Calculated properties

When InGaB2N4 [No. 10] is calculated with PBE0@PBE, the calculated smallest valence-to-conduction band gap at the same k-point is 4.147 eV.